Computed values

Crystal  System  Theory  Remark  Result
α-cristobalite SiO2(101) with 4.9 Si-H per nm²  C atom (in C5H9O2; bonded to 2 C and O) of reacted acetylacetone (enol) (turned into C5H9O2 (with H from the slab, on Si)), coverage 0.61 per nm²  PBEsol ΔSCF on r2SCAN+rVV10 geometries  its lab check passed, but had no case like this; other products may be lower  EB(C 1s) (adsorbate-free surface E_vac = 0, calibrated to one experimental line) 291.45 eV
hydroxylated m-HfO2(-111) surface with terminal OH, bridging OH and H2O coverages of 2.3, 2.3 and 2.3 nm⁻²  C atom (in C2H6Al; bonded to 3 H and Al; C-Al 1.98 Å) of the adsorbed product of the step O-H* + AlMe3 → O-AlMe2* + CH4, at a coverage of 0.76/nm²  r2SCAN ΔSCF on r2SCAN+rVV10 geometries  its lab check passed, but had no case like this; the product may have lower forms  EB(C 1s) (adsorbate-free surface E_vac = 0, calibrated to one experimental line) 288.19 eV
adsorbate-free Mo (110) facet  C atom (bonded to 3 H and N) of intact adsorbed HNEtMe, at a coverage of 0.89/nm²  RPBE ΔSCF on r2SCAN+rVV10 geometries  its lab check passed, but had no case like this  BE(C 1s) relative to the Fermi edge with single-line experimental calibration 285.81 eV
Si0.5Ge0.5(100)-(2×1) with the dangling bond of every dimer atom saturated by one Cl  C atom (in C5H5; bonded to 2 C, and to Si of the surface) of reacted MgCp2 (turned into C10H10ClMg (with Cl from the slab, on Cl and Si)), at a coverage of 0.82/nm²  r2SCAN ΔSCF on r2SCAN+rVV10 geometries  its lab check passed, but had no case like this; one random arrangement of the alloy; other products may be lower; less sure, as electrons probably drifted into a level that the hole pulls down  EB(C 1s) (adsorbate-free surface E_vac = 0, calibrated to one experimental line) 289.25 eV
adsorbate-free Cu (111) facet  C atom (in CH3; bonded to 3 H, and to 3 Cu of the surface) of the adsorbed product of the step InMe3 → InMe2* + Me*, at a coverage of 1.14/nm²  RPBE ΔSCF on r2SCAN+rVV10 geometries  its lab check passed, but had no case like this; the product may have lower forms  BE(C 1s) relative to the Fermi edge with single-line experimental calibration 283.70 eV
hydroxylated anatase TiO2(001), with 4.7 terminal OH per nm²  C atom (bonded to H, C and N; 1.2 Å above the adsorbate-free surface's top heavy atom) of intact adsorbed imidazole, coverage 0.78 per nm²  r2SCAN ΔSCF on r2SCAN+rVV10 geometries  the real surface's full reconstruction is left out  EB(C 1s) (adsorbate-free surface E_vac = 0, calibrated to one experimental line) 291.14 eV
Ir(111), with a quarter layer of O in fcc hollows (2×2)  C atom (bonded to 3 H and C; one of 2 alike) of intact adsorbed HNEt2, coverage 0.98 per nm²  r2SCAN ΔSCF on r2SCAN+rVV10 geometries  its lab check passed, but had no case like this  BE(C 1s) relative to the Fermi edge with single-line experimental calibration 284.39 eV
ZrO2(-111) (monoclinic, hydroxylated, bridging OH at 4.5 nm⁻²)  C atom (in C5H5Zr; bonded to H, 2 C and Zr; one of 5 alike) of the adsorbed product of the step O-H* + (O)2Zr(C5H5)(NMe2)* → (O)3Zr(C5H5)* + HNMe2 (earlier: ZrCp(NMe2)3 binds at O-H and loses NMe2 as HNMe2, then the grafted group loses NMe2 as HNMe2 to another O-H), at a coverage of 0.75/nm²  HSE06 ΔSCF on r2SCAN+rVV10 geometries  its lab check passed, but had no case like this; the product may have lower forms  EB(C 1s) (adsorbate-free surface E_vac = 0, calibrated to one experimental line) 289.69 eV
adsorbate-free Pt (111) facet  C atom (bonded to O and 2 C, and to Pt of the surface; C-O 1.34 Å, C-C 1.43 to 1.53 Å, C-surface Pt 2.24 Å) of intact adsorbed hexafluoroacetylacetone (enol), at a coverage of 0.94/nm²  RPBE ΔSCF on r2SCAN+rVV10 geometries  its lab check passed, but had no case like this  BE(C 1s) relative to the Fermi edge with single-line experimental calibration 285.89 eV
clean Si(111) 2×2, adatom/rest-atom reconstructed  C atom (in C2H6Al; bonded to 3 H and Al; one of 2 alike) of reacted AlMe3 (split into C2H6Al (on Si) and CH3 (on Si)), at a coverage of 0.65/nm²  HSE06 ΔSCF on r2SCAN+rVV10 geometries  its lab check passed, but had no case like this; the real surface's full reconstruction is left out; other products may be lower  EB(C 1s) (adsorbate-free surface E_vac = 0, calibrated to one experimental line) 287.52 eV
Ru(0001) with one fcc-bound H atom per top-layer Ru atom  C atom (in a molecule with no bond to the surface; bonded to H and 2 C; one of 5 alike) of intact adsorbed PhSH, at a coverage of 0.99/nm²  r2SCAN ΔSCF on r2SCAN+rVV10 geometries  its lab check passed, but had no case like this; a charge-transfer final state, so the main line may lie higher  BE(C 1s) relative to the Fermi edge with single-line experimental calibration 284.26 eV
clean MgO(100) surface  C atom (in CH3; bonded to 3 H, and to Mg of the surface) of the adsorbed product of the step AlMe3 → AlMe2* + Me*, at a coverage of 0.71/nm²  r2SCAN ΔSCF on r2SCAN+rVV10 geometries  its lab check passed, but had no case like this; the product may have lower forms  EB(C 1s) (adsorbate-free surface E_vac = 0, calibrated to one experimental line) 285.85 eV
β-Si3N4(0001) with 6.0 NH2 and 6.0 NH per nm²  C atom (in a molecule with no bond to the surface; bonded to 3 H and O; one of 3 alike) of intact adsorbed Si(nPr)(OMe)3, coverage 0.67 per nm²  HSE06 ΔSCF on r2SCAN+rVV10 geometries  its lab check passed, but had no case like this  EB(C 1s) (adsorbate-free surface E_vac = 0, calibrated to one experimental line) 291.43 eV
bare TiSi2 (001) substrate (C54 phase)  C atom (bonded to O and Co; one of 2 alike) of intact adsorbed dicobalt hexacarbonyl tert-butylacetylene, at a coverage of 0.64/nm²  PBEsol ΔSCF on r2SCAN+rVV10 geometries  its lab check passed, but had no case like this; the thin slab distorts; the surface is metastable, as it has a lower form; partly dissociated, with a bond stretched by over 18%  BE(C 1s) relative to the Fermi edge with single-line experimental calibration 286.16 eV
hydroxyl-terminated α-Al2O3(0001) at a bridging OH coverage of 15.3 nm⁻²  C atom (in C2H5Al; bonded to 3 H and Al) of the adsorbed product of the step O-AlMe2* + O → O-AlMe(CH2)* + OH (earlier: AlMe3 monomer binds at O-H and loses Me as CH4), at a coverage of 0.73/nm²  r2SCAN ΔSCF on r2SCAN+rVV10 geometries  its lab check passed, but had no case like this; the product may have lower forms  EB(C 1s) (adsorbate-free surface E_vac = 0, calibrated to one experimental line) 287.59 eV
bare (010) face of beta-Ga2O3  C atom (bonded to 2 H, O and C) of intact adsorbed EtOH, at a coverage of 0.73/nm²  HSE06 ΔSCF on r2SCAN+rVV10 geometries  its lab check passed, but had no case like this; the surface is metastable, as it has a lower form  EB(C 1s) (adsorbate-free surface E_vac = 0, calibrated to one experimental line) 292.70 eV
bare RuAl(110)  C atom (bonded to 3 C and Ru; C-C 1.41 to 1.49 Å, C-Ru 2.28 Å) of intact adsorbed (2,4-dimethylpentadienyl)(ethylcyclopentadienyl)ruthenium, coverage 1.00 per nm²  RPBE ΔSCF on r2SCAN+rVV10 geometries  its lab check passed, but had no case like this; partly dissociated, with a bond stretched by over 18%  BE(C 1s) relative to the Fermi edge with single-line experimental calibration 284.72 eV
bare Ge(100) slab with p(2×2) dimer buckling  C atom (in C8H24N4Ta; bonded to 3 H and N; one of 8 alike) of reacted Ta(NMe2)5 (split into C8H24N4Ta (on Ge) and C2H6N (on Ge)), at a coverage of 0.78/nm²  HSE06 ΔSCF on r2SCAN+rVV10 geometries  its lab check passed, but had no case like this; other products may be lower  EB(C 1s) (adsorbate-free surface E_vac = 0, calibrated to one experimental line) 291.02 eV
hydroxylated (0001) surface of wurtzite ZnO with 5.6 bridging OH groups per nm²  C atom (in C6H15InN; bonded to 2 H and 2 C) of the adsorbed product of the step O-H* + InMe2(dmp) → O-InMe(dmp)* + CH4 (dmp = 3-dimethylaminopropyl), at a coverage of 0.92/nm²  HSE06 ΔSCF on r2SCAN+rVV10 geometries  its lab check passed, but had no case like this; the slab has an unscreened polarization field; the slab's own field lowers the top's lines by roughly 0.2 eV against the substrate's; the product may have lower forms  EB(C 1s) (adsorbate-free surface E_vac = 0, calibrated to one experimental line) 288.40 eV
bare NiSi(010), in the setting Pnma, whose b is the shortest axis  C atom (bonded to H and 2 C; one of 2 alike) of intact adsorbed CoCp2, coverage 0.89 per nm²  r2SCAN ΔSCF on r2SCAN+rVV10 geometries  its lab check passed, but had no case like this; the thin slab distorts; the surface is metastable, as it has a lower form; partly dissociated, with a bond stretched by over 18%; a bond of the surface opens  BE(C 1s) relative to the Fermi edge with single-line experimental calibration 284.18 eV
adsorbate-free Ta (110) facet  C atom (bonded to 3 H and Si; one of 3 alike) of intact adsorbed SiMe3Cl, at a coverage of 0.81/nm²  RPBE ΔSCF on r2SCAN+rVV10 geometries  its lab check passed, but had no case like this; at best metastable, as a reacted form is lower; the hole is probably overscreened in this small cell; a charge-transfer final state, so the main line may lie higher  BE(C 1s) relative to the Fermi edge with single-line experimental calibration 285.10 eV
bare Al(111)  C atom (in C2H6Al; bonded to 3 H and Al; one of 2 alike) of the adsorbed product of the step AlHMe2 → AlMe2* + H*, coverage 0.91 per nm²  RPBE ΔSCF on r2SCAN+rVV10 geometries  its lab check passed, but had no case like this; the product may have lower forms  BE(C 1s) relative to the Fermi edge with single-line experimental calibration 283.38 eV
InGaZnO4 (amorphous, 6.9 surface OH per nm²)  C atom (in C4H13N2OSn; bonded to 3 H and N; C-N 1.46 Å; one of 2 alike) of the adsorbed product of the step O-Sn(NMe2)3* + H2O → O-Sn(NMe2)2(OH)* + HNMe2 (earlier: Sn(NMe2)4 binds at O-H and loses NMe2 as HNMe2), at a coverage of 0.86/nm²  HSE06 ΔSCF on r2SCAN+rVV10 geometries  its lab check passed, but had no case like this; one small patch, and a learned potential made the glass; the surface is metastable, as it has a lower form; the product may have lower forms  EB(C 1s) (adsorbate-free surface E_vac = 0, calibrated to one experimental line) 289.66 eV
rutile SnO2(110) bearing terminal and bridging OH at 4.7 and 4.7 nm⁻² respectively  C atom (in C2H6GaO; bonded to 2 H, C and Ga) of the adsorbed product of the step O-GaEt2* + H2O → O-GaEt(OH)* + C2H6 (earlier: GaEt3 binds at O-H and loses Et as C2H6), at a coverage of 0.78/nm²  PBEsol ΔSCF on r2SCAN+rVV10 geometries  its lab check passed, but had no case like this; the product may have lower forms  EB(C 1s) (adsorbate-free surface E_vac = 0, calibrated to one experimental line) 289.35 eV